Within harmonic transition-state theory on rev-vdW-DF2, the reaction Mo(HF)NF* → MoNF* + HF* on Mo/N-terminated β-Mo2N(001) (remark: this method missed its lab check on barriers; no saddle, as the path falls straight to the products) is found to have a log10 of the forward rate constant in s⁻¹ at 200 °C of 12.0, a log10 of the forward rate constant in s⁻¹ at 300 °C of 12.1 and a log10 of the forward rate constant in s⁻¹ at 400 °C of 12.2.
antipolar orthorhombic Pbca HfO2 with an uncompensated oxygen-vacancy concentration of 1.56% of O sites (no applied stress or strain, modeled with a Hf32O63 cell) was studied in r²SCAN+rVV10 (remark: not checked against measurements), where its pseudocubic short-axis length equals 4.990 Å, its second-longest pseudocubic lattice parameter equals 5.038 Å and its long-axis lattice parameter of the pseudocubic cell equals 5.219 Å.
Within transition-state theory on rev-vdW-DF2//r²SCAN+rVV10, the reaction [C2H5O]* + HfCl4 → Cl* + [C2H5O]HfCl3 at a full inhibitor layer of ethanol (bound by EtOH → C2H5O* + ½ H2; 6.7 per nm²), less one molecule per cell, on bare (110) face of tungsten (1.48 nm² slab cell, gas phase at 10 Pa) (remark: not checked against measurements; from a constrained structure, not a true saddle; the reference layer relaxed to a lower form; the separated products may be too high; the top may be a constrained point on the way into the layer; with estimated vibrations) is found to have a lg(r_net / s⁻¹) per site, competing pathways excluded, T = 150 °C of -12.3, a lg(r_net / s⁻¹) per site, competing pathways excluded, T = 250 °C of -10.1 and a lg(r_net / s⁻¹) per site, competing pathways excluded, T = 350 °C of -8.6.
clean GaN(10-10) with adsorbed O3 (coverage 1.01 per nm², reacted: split into O2 (on Ga) and O (on N), 1 O-O bond opened) was studied in rev-vdW-DF2//r²SCAN+rVV10 (remark: not checked against measurements; other products may be lower), where its adsorption energy with surface reaction, referenced to the gas-phase molecule (exothermic negative) equals -2.74 eV.
Interstitial C in PdSi (space group Pnma) was studied in r²SCAN + defect scattering theory (remark: not checked against measurements), where its Tr(Δρ0)/(3c) (c → 0) equals 29.3 μΩ cm per at.%, its dilute-limit defect resistivity per at.% for current along a equals 21.7 μΩ cm per at.%, its residual resistivity increase per at.% of defects along [010], dilute limit equals 29.4 μΩ cm per at.% and its c-axis residual resistivity per atomic percent in the dilute limit equals 36.9 μΩ cm per at.%.
Within ωB97X-D3(BJ), the silylation channel of the gas-phase Al(CH3)3 + SiH2Cl2 reaction leading to Al(SiHCl2)(CH3)2 + CH4 is found to have a reaction entropy change ΔS at 298 K and a pressure of 1 bar of -2.7 J/(mol K) and a zero-point energy correction to the reaction enthalpy of 5.1 kJ/mol.
Si3H8* → SiH3SiH2SiH2* + H* on the Si-terminated (10-11) surface of hexagonal MoSi2 was studied in harmonic transition-state theory on RPBE//rev-vdW-DF2 (remark: the saddle has no imaginary mode on a rigid slab; the saddle is mainly another motion than the bond's breaking), where its log10 of the reactive sticking coefficient at 300 °C equals -10.7.
Ga-La co-doped wurtzite AlN with 4.17% Ga and 4.17% La on the cation sites (stress-free, Al44Ga2La2N48 SQS supercell, one configuration) was studied in DFT-HSE06 (remark: not checked against measurements), where its lattice constant a equals 3.144 Å and its cell parameter c equals 5.034 Å.
Within DFT-r2SCAN, an In atom (bonded to 6 O; 3.56 Å from the defect) at an O vacancy (charge 0; the missing O was bonded to 2 In and 1 Ga; nearest metals Ga at 1.1 Å, In at 2.0 Å, In at 3.0 Å, Zn at 3.2 Å and In at 3.6 Å) in melt-quenched amorphous InGaZnO4 (quench rate 270 K/ps) (remark: not checked against measurements; a learned potential made the glass; includes a lasting rearrangement of the glass; with the core hole its sign may differ) is found to have an initial-state In 1s core-level binding energy shift relative to the In average in the defect-free film of -0.06 eV and an In 1s BE shift (initial state only, same atom, defective minus pristine) of -0.14 eV.
GaN in the flat-layer P6_3/mmc-type hexagonal structure (planarity imposed), 4.17% of cation sites occupied by La (stress-free, Ga46La2N48 SQS supercell, one configuration) was studied in DFT (LDA) (remark: not checked against measurements), where its relative energy (wurtzite phase = 0) equals 460.7 meV per formula unit.
Within LAK, bcc K (r2SCAN-optimized geometry) is found to have a specific Sharvin conductance, (001) plane of 0.328 ×10¹⁵ S/m², a specific Sharvin conductance, (110) plane of 0.327 ×10¹⁵ S/m² and a specific Sharvin conductance, (111) plane of 0.327 ×10¹⁵ S/m².
Within harmonic transition-state theory on optB88-vdW//rev-vdW-DF2, the reaction CHNH2* → NH2* + CH* on Ni(111) (remark: the same calculation in rev-vdW-DF2 missed its lab check on barriers) is found to have a log10 of the forward rate constant in s⁻¹ at 200 °C of 5.6, a log10 of the forward rate constant in s⁻¹ at 300 °C of 7.0, a log10 of the forward rate constant in s⁻¹ at 400 °C of 8.0 and a log10 of the site-normalized backward rate constant in s⁻¹ at unit coverages, 300 °C of 2.3.
single Mo atom on free-standing monolayer 1H-TaS2 with one S of the top layer substituted by O was studied in r²SCAN+rVV10 on rev-vdW-DF2 geometries (remark: not checked against measurements; from below, a trap on the path costs more to leave; noisy, as this method makes the sheet falsely magnetic), where its permeation barrier through the sheet from the upper side, relative to the adsorption site where the atom lands equals 2.70 eV and its Eb(bottom→top) through the sheet, referenced to the landing site equals 2.48 eV.
the first intermediate in the aqueous cleavage of the Ga-N bond of Ga(OH)2(H2O)-NHGa(OH)2(H2O) (a cluster model of GaN) by two HF (3 further explicit waters, etchant at 1 mol/L, its parts already together, a path on which the metal first binds the new group; at this point: with the bond whole and a new group other than water on the metal) was studied in ωB97M-V/SMD//B3LYP-D4, where its Wiberg bond index of the Ga–N bond to the leaving group equals 0.55, its IAO partial charge of the central Ga equals 1.43 e, its q_IAO(leaving N) equals -0.96 e and its new-bond Ga–F Wiberg index equals 0.59.
Within DFT-HSE06, a missing Si atom in HfSiO4 (space group I4_1/amd, no. 141) (lowest-energy configuration for each charge state) (remark: the same atoms are lower as another defect; the supercell may bias an open shell's anisotropy; not checked against measurements) is found to have a hydrostatic strain-induced shift in formation energy for charge state q = 0 at ΔV/V = -1.5% of 85 meV, a hydrostatic strain-induced shift in formation energy for charge state q = 0 at ΔV/V = +1.5% of -114 meV, a formation energy at -2% (001) biaxial strain relative to the unstrained crystal, q = 0 of 140 meV, a formation energy at +2% (001) biaxial strain relative to the unstrained crystal, q = 0 of -287 meV, a formation energy at -1% strain under [100] uniaxial stress relative to the unstrained crystal, charge state 0, energetically most favourable orientation of 29 meV and a formation energy at +1% strain under [100] uniaxial stress relative to the unstrained crystal, charge state 0, energetically most favourable orientation of -73 meV.
An O atom (bonded to 2 In and 1 Zn; 3.61 Å from the defect) at interstitial H (charge +1; as a hydroxyl; nearest metals Ga at 2.4 Å, In at 2.5 Å, Ga at 2.5 Å, Zn at 2.6 Å and Ga at 2.9 Å) in amorphous In-Ga-Zn oxide (In:Ga:Zn = 2:2:1) was studied in DFT-r2SCAN (remark: not checked against measurements; a learned potential made the glass; without the cell's charged background, about 0.2 eV higher per unit of positive charge; with the core hole its sign may differ), where its initial-state O 1s core-level binding energy shift relative to the O average in the defect-free film equals -0.32 eV and its O 1s BE shift (initial state only, same atom, defective minus pristine) equals 0.02 eV.
the coincidence interface of tetragonal WSi2(110) with Ti-terminated TiN(111) (periodic interface cell with 4:9 surface cells, 0.2° between the lattices, TiN strain 1.2% × 0.4%) was studied in r²SCAN+rVV10 (remark: the same calculation in r2SCAN missed its lab check; an idealized interface; its electronic or magnetic state is unsure), where its interfacial adhesion energy equals 5.02 J/m2.
the gas-phase formation of W(NH2NH)Cl5 and HCl from WCl6 and N2H4 by protonolysis was studied in transition-state theory with Eckart tunneling on CCSD(T)//ωB97X-D3(BJ) (remark: the same calculation in ωB97M-V missed its lab check on rates; its basis overbinds saddles with such heavy atoms, so the barrier is probably too low), where its log10 of the high-pressure-limit rate constant (cm³ molecule⁻¹ s⁻¹) at 100 °C equals -20.4, its log10 of the high-pressure-limit rate constant (cm³ molecule⁻¹ s⁻¹) at 200 °C equals -19.0, its log10 of the high-pressure-limit rate constant (cm³ molecule⁻¹ s⁻¹) at 300 °C equals -18.0 and its log10 of the high-pressure-limit rate constant (cm³ molecule⁻¹ s⁻¹) at 400 °C equals -17.3.
fluorine at the Σ3 (112)[1-10] symmetric tilt grain boundary in fcc aluminum (solute coverage of one atom per 0.78 nm²) was studied in DFT-r2SCAN (remark: not checked against measurements), where its E_seg^FS (substitutional site in bulk Al → as-cleaved surface site, negative = bound) equals -1.24 eV.
Within optB88-vdW//rev-vdW-DF2, the reaction MoCpN(CO)* → MoCpN* + CO* on Mo(110) (remark: the same calculation in rev-vdW-DF2 missed its lab check) is found to have an ETS − EIS, with the adsorbed reactant as initial state of 0.75 eV.
Within optB88-vdW//rev-vdW-DF2, the reaction AlH(Me-amd)* → Al(Me-amd)* + H* on Al-terminated θ-CuAl2(001) (Me-amd: N,N'-dimethylacetamidinate) (remark: the same calculation in rev-vdW-DF2 missed its lab check) is found to have an ETS − EIS, with the adsorbed reactant as initial state of 0.79 eV.
The band of the bend of NH bonded to two Si (the lower in wavenumber of 2 such; 2 modes per cell) at the reacting site before the step N-H* + MoCl5 → N-MoCl4* + HCl on (0001)-oriented β-Si3N4 with 6.0 NH2 and 6.0 NH surface species per nm² (cell area 1.5 nm²) was studied in DFT-PBEsol (remark: not checked against measurements), where its integrated IR absorption intensity per cell, polarised along the surface normal equals 23 km/mol.
A Si atom (bonded to 4 F) of gaseous silicon tetrafluoride (SiF4) (gas phase, single molecule) was studied in r²SCAN+rVV10, where its length of the Si–F bond equals 1.56 Å.
Within BEEF-vdW on rescaled rev-vdW-DF2 geometries, W in place of one Ir atom in the top plane of the Ir(100) surface (remark: the same calculation in rev-vdW-DF2 missed its lab check on pure metals; the real surface reconstructs, unlike this one) is found to have a W-for-Ir substitution energy vs. solid tungsten and iridium of -0.15 eV and a segregation energy relative to the equivalent site 3.8 Å below the surface (negative if this site is favored) of 0.76 eV.
Within collision theory for hard spheres 5 Å across, the gas-phase oxidative addition of SiH4 to Ru(tmm)(CO)2 to give RuH(SiH3)(tmm)(CO)2 (tmm: trimethylenemethane) (remark: not checked against measurements; no saddle was found, and the real rate may be far lower; may be far slower at low pressure) is found to have a decadic logarithm of an upper limit on the reaction rate constant in cm³ per molecule per second at 100 °C in the high-pressure limit of -9.4, a decadic logarithm of an upper limit on the reaction rate constant in cm³ per molecule per second at 200 °C in the high-pressure limit of -9.3, a decadic logarithm of an upper limit on the reaction rate constant in cm³ per molecule per second at 300 °C in the high-pressure limit of -9.3 and a decadic logarithm of an upper limit on the reaction rate constant in cm³ per molecule per second at 400 °C in the high-pressure limit of -9.3.
diffusion of the Ti self-interstitial along the (131) twin boundary in C54 TiSi2 (in the a<b<c setting) was studied in DFT-PBEsol (remark: not checked against measurements), where its segregation energy relative to the same defect in bulk TiSi2 (negative = favourable) equals -1.16 eV.
Within DFT-HSE06, La,Sc-codoped t-HfO2 (P42/nmc) with 3.12% La and 3.12% Sc on the cation sublattice and 1.56% of O sites vacant for charge compensation (stress-free, Hf30LaScO63 SQS supercell, one configuration) (remark: the same calculation in r2SCAN+rVV10 missed its lab check; the tetragonal cell is distorted, and is tetragonal only on average) is found to have a direction-averaged clamped-strain static permittivity of 30.3, a lowest principal low-frequency permittivity at constant strain, electronic plus ionic of 23.6, an intermediate principal component of the static permittivity tensor (clamped) of 31.1 and a greatest principal value of the static relative permittivity tensor at zero strain change of 36.3.
gaseous SnMeI (name: iodo(methyl)tin) was studied in ωB97M-V//ωB97X-D3(BJ), where its Sn(5p) character of the hole left by vertical ionisation equals 28 %, its I(5p) character of the hole left by vertical ionisation equals 28 %, its C(2p) character of the hole left by vertical ionisation equals 19 %, its Sn(5s) character of the hole left by vertical ionisation equals 18 % and its root-mean-square (RMS) radius of the orbital from which the electron is removed in vertical ionization equals 2.2 Å.
Within r²SCAN ΔSCF on r²SCAN+rVV10 geometries, a Si atom (bonded to 4 H, and to N of the surface) of intact adsorbed SiH4 on bare, unpassivated (100) TiN (0.86 nm⁻² coverage) (remark: its lab check passed, but had no case like this) is found to have a BE(Si 2p3/2) relative to the Fermi edge with single-line experimental calibration of 101.47 eV.
Within RPBE ΔSCF on r²SCAN+rVV10 geometries, a surface O atom (bonded to 3 Ru, and to Hf of the adsorbate; 0.1 Å above the adsorbate-free surface's top heavy atom) beside intact adsorbed HfF4 on Ru(0001)-(2×2) with 0.25 ML of O in hcp sites (0.99 nm⁻² coverage) (remark: its lab check passed, but had no case like this) is found to have a BE(O 1s) relative to the Fermi edge with single-line experimental calibration of 530.56 eV.
Within optB88-vdW//r²SCAN+rVV10, the reaction SiMe2(NMe2)2 → SiMe2(NMe2)* + NMe2* (SiMe2(NMe2)2 = bis(dimethylamino)dimethylsilane) on disordered RuO2 layer on Ru(0001), with 3.8 OH per nm² (a model of ruthenium's native oxide) (1.57 nm² cell) (remark: not checked against measurements; its electronic state is in doubt; one patch of a glass that a learned potential made) is found to have a ΔE, separated reactants → adsorbed products, annealed surface of -2.25 eV.
Within ωB97M-V//r²SCAN+rVV10, the reaction [C2H3O2]* + AlMe3 → Me* + [C2H3O2]AlMe2 (AlMe3 = trimethylaluminium) at a full inhibitor layer of acetic acid (bound by AcOH + OH* → C2H3O2* + H2O; 3.4 per nm²), less one molecule per cell, on amorphous SiO2 with 4.1 OH per 100 Å² of surface (1.45 nm² supercell) (remark: not checked against measurements; one patch of a glass that a learned potential made; the slab has a lower form) is found to have an energy of the adsorbed products relative to the separated reactants of -1.58 eV and a net reaction energy with reactants and products at infinite separation of -1.05 eV.